Computed values

When helium diffusing interstitially in MoN (molybdenum mononitride) (No. 62) (at the highest saddle for diffusion along [010], He next to 2 Mo and 2 N) is calculated with r2SCAN, the closest He-Mo contact is 1.83 Å, the closest He-N contact is 1.86 Å, the He offset from the nearest ideal N position is 1.55 Å and the jump length λ of the helium atom is 2.19 Å.